{"compound": "gas-phase silylation reaction YCl3 + SiHCl3 → Y(SiCl3)Cl2 + HCl", "method": "collision-limit rate theory on r2SCAN-D4//ωB97X-D3(BJ)", "remark": "not checked against measurements; no saddle was found, and the real rate may be far lower; a species has a lower isomer; an atom bridges the metal and another atom in the product", "log10 of an upper bound on the rate constant in cm³ molecule⁻¹ s⁻¹ (100 °C, high-pressure limit)": -31.1, "log10 of an upper bound on the rate constant in cm³ molecule⁻¹ s⁻¹ (200 °C, high-pressure limit)": -26.6, "log10 of an upper bound on the rate constant in cm³ molecule⁻¹ s⁻¹ (300 °C, high-pressure limit)": -23.7, "log10 of an upper bound on the rate constant in cm³ molecule⁻¹ s⁻¹ (400 °C, high-pressure limit)": -21.6}
{"compound": "2×1-reconstructed 3C-SiC(001) surface, otherwise fully H-terminated", "system": "reaction SiCl2(g) + CH3* → CH2(SiHCl2)* (insertion in a surface bond) at a surface Si atom, with an H-terminated Si neighbour, 1.52 nm² supercell", "method": "HSE06-D3(BJ)//r2SCAN+rVV10", "remark": "not checked against measurements", "adsorption energy before reaction (negative if bound) [eV]": -0.65, "reaction energy (from the separated reactants to the product) [eV]": -2.00}
{"compound": "monoclinic HfO2(010) sandwiched between TiN(001) electrodes with an excess of 3.7 O atoms/nm²", "system": "O atom (bonded to 1 Si at 1.69 Å and 3 Hf at 2.28 to 2.50 Å; bonded to the added Si; 4.2 Å into the monoclinic HfO2(010) from the electrode's outer plane) at Si on Hf's site (3.6 Å into the monoclinic HfO2(010) from the electrode's outer plane) in a stack", "method": "LAK ΔSCF on r2SCAN geometries", "remark": "atoms' shifts narrowly missed their lab check; one small model of the interface; includes a wider rearrangement of the stack; the oxide's binding energies are probably too high", "core-level O 1s binding energy (from the Fermi level, calibrated to one measured line) [eV]": 531.83}
{"compound": "bond-breaking step SiI3CH3* → CH3* + SiI3* on C54-TiSi2(131) (a < b < c) terminated in Si/Ti", "method": "r2SCAN+rVV10//rev-vdW-DF2", "remark": "not checked against measurements; an adsorbate has partly split", "reaction energy (each species adsorbed separately) [eV]": -0.11}
{"compound": "ordered Hf0.5Zr0.5O2", "space_group": "Pc, #7", "system": "Al–Ga complex (Al(Zr)–Ga(Hf)), polar orthorhombic phase, Hf and Zr in alternate (001) planes, charge -1, spin 1/2, about C1 symmetry, nucleus: O with 2 Zr at 2.01 to 2.24 Å and 1 Hf at 2.13 Å, 2.63 Å from the atom with the most spin", "method": "r2SCAN on HSE06 geometries", "remark": "this charge is never the stable one; in a test radical the isotropic part was over 25% off the all-electron value", "isotropic ¹⁷O hyperfine coupling a [MHz]": -15.4, "axial ¹⁷O hyperfine coupling b (A∥ = a + 2b) [MHz]": -12.3}
{"compound": "elementary step SiH4* → SiH3* + H* on the Si-terminated (110) surface of Mo3Si at a preadsorbed Si coverage of 17.7 nm⁻²", "system": "lateral cell area: 1.35 nm²", "method": "optB88-vdW//rev-vdW-DF2", "remark": "the same calculation in rev-vdW-DF2 missed its lab check on clean surfaces' barriers; the saddle has no imaginary mode on a rigid slab; the search may have missed a lower arrangement of the layer", "activation barrier from the adsorbed reactant [eV]": 0.80, "energy of the transition state relative to the gas-phase reactant [eV]": 0.41}
{"compound": "second transition state in the aqueous cleavage of the Si-Si bond of SiF3-SiF3 (a cluster model of silicon) by OH⁻", "system": "3 further explicit waters, etchant at 1 mol/L, associative path; at this point: Si-Si breaks", "method": "B3LYP-D4/C-PCM", "Si-Si distance (bond to the leaving group) [Å]": 3.319, "magnitude of the imaginary frequency [cm-1]": 39}
{"compound": "monoclinic HfO2", "system": "Y–H complex (Y(Hf)–H(i)), net spin moment: 1 μB for charge -1, 0 μB for charge -2, metastable defect configuration for charge -2", "method": "r2SCAN", "remark": "one charge is never the lowest (negative U); the pair isn't bound at some charges; one charge would lose its carrier to a band; such energies were too low in their lab check", "vertical photoionization energy (electron release from charge -2) [eV]": 0.28}
{"compound": "gas-phase protolytic ligand exchange between NbI5 and (CH3)2NNH2 forming Nb(CH3N(CH3)NH)I4 and HI", "method": "ωB97X-D3(BJ)", "activation entropy at 298 K and 1 bar (from separated reactants, singlet path) [J/(mol K)]": -201.5, "zero-point contribution to the activation enthalpy (from separated reactants, singlet path) [kJ/mol]": 3.1}
{"compound": "bare Ga2O3(010) in its β phase", "system": "ordered monolayer of the alcohol C18H38O (R-OH → RO* + H*, R = octadecyl, H* on a surface anion), molecules packed at 1.46 per nm², 1 to a cell", "method": "BEEF-vdW on rev-vdW-DF2 geometries", "remark": "not checked against measurements; the uncoated surface has a lower, rebuilt form; includes a rearrangement of the surface", "reaction energy per molecule (from the uncoated surface and the gas, negative if favourable) [eV]": -3.58}
{"compound": "Al(CH3)2(a) → Al(CH3)(a) + CH3(a) at the Al-terminated Ni2Al3(10-11) surface", "method": "rev-vdW-DF2", "remark": "this method puts whole depositions too far uphill", "reaction energy (each species adsorbed separately) [eV]": -0.64}
{"compound": "wurtzite AlN", "system": "Zn–vacancy complex (Zn(Al)–Vac(Al)), charge 0, spin 1, about Cs symmetry, nucleus: Al with 4 N at 1.84 to 1.89 Å, 1.89 Å from the atom with the most spin, mean of 2 alike", "method": "DD-PBE0 on HSE06 geometries", "remark": "the ground state is unsure; may be spin-contaminated", "quadrupole coupling eQVzz/h of ²⁷Al [MHz]": 4.61, "net spin on the atom (in its Voronoi cell) [electrons]": 0.001}
{"compound": "low-cristobalite SiO2(101) carrying 4.9 single (Q³) SiOH groups per 100 Å²", "system": "reaction O-InMe2* + H2O2 → O-InMe(OMe)* + H2O (oxidant's insertion; following O-H* + InMe3 → O-InMe2* + CH4; the grafted In is bonded to one O and one OH of the surface), lateral cell size 1.63 nm²", "method": "r2SCAN+rVV10", "remark": "not checked against measurements", "adsorption energy before reaction (negative if bound) [eV]": -0.94, "reaction energy (from the separated reactants to the separated products, at the best site found) [eV]": -3.35}
{"compound": "Ta2AlC", "space_group": "P63/mmc, #194", "system": "vacancy-mediated migration of Zr, from substitutional Zr on the Al sublattice plus an Al vacancy, the most stable pair having Zr on an Ta site", "method": "optB86b-vdW on r2SCAN geometries", "remark": "not checked against measurements; the host rearranges differently round the pair and the lone vacancy", "solute-vacancy binding energy (positive if they attract) [eV]": 0.19}
{"compound": "the reaction H2* → 2 H* on Ir(111) precovered with 2.5 (Cp) per nm²", "system": "1.61 nm² cell", "method": "harmonic transition-state theory on r2SCAN+rVV10//rev-vdW-DF2", "remark": "the same calculation in rev-vdW-DF2 missed its lab check on clean surfaces' barriers; the saddle is mainly another motion than the bond's breaking", "log10 of the forward rate constant in s⁻¹ (200 °C)": 10.5, "log10 of the forward rate constant in s⁻¹ (300 °C)": 10.7, "log10 of the forward rate constant in s⁻¹ (400 °C)": 10.9, "log10 of the backward rate constant in s⁻¹ (300 °C, per site at unit coverages)": 3.6, "log10 of the reaction probability per collision from the gas (300 °C, if the layer doesn't block it)": -1.5}
{"compound": "Si(111) with a full monolayer of OH in on-top sites", "system": "Zr atom (in Cl3Zr; bonded to 3 Cl, and to 3 O of the surface) of reacted ZrCl4 (split into Cl3Zr (on O) and Cl (with no bond to the surface)), surface coverage 0.87 nm⁻²", "method": "PBEsol ΔSCF on r2SCAN+rVV10 geometries", "remark": "its lab check passed, but had no case like this; an idealized termination; its calibration, in a metal, may not carry over; other products may be lower; less sure, as electrons probably drifted into a level that the hole pulls down; less sure for a transition metal in a compound", "core-level Zr 3d5/2 binding energy (from the vacuum level of the adsorbate-free surface, calibrated to one measured line) [eV]": 186.50}